Calculations on the reaction O-H* + HfCl4 → O-HfCl3* + HCl at a full inhibitor layer of FC6H4NH2 (bound by FC6H4NH2 + OH* → C6H5NF* + H2O; 3.3 per nm²) on amorphous HfO2 with 6.7 OH per nm² (1.19 nm² cell, gas at 10 Pa) with transition-state theory on r2SCAN+rVV10 (remark: not checked against measurements; from a constrained structure, not a true saddle; one patch of a glass that a learned potential made; the top may be a constrained point on the way into the layer; with estimated vibrations) yield a Arrhenius activation energy of the reaction from the adsorbed state (250 °C) of 0.48 eV, a log10 of the prefactor of the reaction from the adsorbed state in s⁻¹ (250 °C) of 13.8, a log10 of the rate constant of the reaction from the adsorbed state in s⁻¹ (250 °C) of 9.2 and a log10 of the reaction probability per collision (250 °C) of -1.9.
Calculations on the reaction O-[C3H9Si]* + Cu(dmap)2 → O-Cu(dmap)* + [C3H9Si]dmap (Cu(dmap)2 = bis(1-dimethylamino-2-propoxo)copper) at a full inhibitor layer of (dimethylamino)trimethylsilane (bound by SiMe3(NMe2) + H* → SiC3H9* + C2H7N; 2.8 per nm²) on amorphous SiO₂ film surface with an areal OH density of 4.1/nm² (1.45 nm² slab cell, gas phase at 10 Pa) with transition-state theory on rev-vdW-DF2//r2SCAN+rVV10 (remark: not checked against measurements; an unconfirmed saddle; crowded by its periodic images; one patch of a glass that a learned potential made; the slab has a lower form; with estimated vibrations) yield a log10 of the rate constant of the reaction from the adsorbed state in s⁻¹ (250 °C) of -14.8.
Calculations on tetrakis(dimethylamido)molybdenum adsorbed on a full inhibitor layer of butanethiol (bound by BuSH → C4H9S* + ½ H2; 6.1 per nm²), less one molecule per cell, on clean tungsten (110) surface (1.48 nm² slab cell, gas phase at 10 Pa) with transition-state theory on optB88-vdW//r2SCAN+rVV10 (remark: not checked against measurements; the reference layer relaxed to a lower form; with estimated vibrations) yield a log10 of the equilibrium fractional coverage by the intact molecule, ignoring reactions (250 °C) of -8.0.
Calculations on Mo(CO)6 adsorbed on a full inhibitor layer of ethanol (bound by EtOH → C2H5O* + ½ H2; 6.7 per nm²), less one molecule per cell, on bare TiN(100) (1.78 nm² cell, gas at 10 Pa) with transition-state theory on r2SCAN+rVV10 (remark: not checked against measurements; with estimated vibrations) yield a log10 of the equilibrium fractional coverage by the intact molecule, ignoring reactions (250 °C) of -7.9.